DFT (r2SCAN) run on monoclinic Ba15GdSc16O40 (space group Pm) finished: energy of formation = -3.4 eV/atom